Simulation summary

| formula | space group | system | method | shortest Sc–Sc distance [Å] |
|---|---|---|---|---|
| monoclinic Ti9Sc2Al25 | Cm, #8 | two dopants in close proximity | r2SCAN | 2.995 |
| ScTa5Nb10C8 | Cm | far pair | r2SCAN | 5.897 |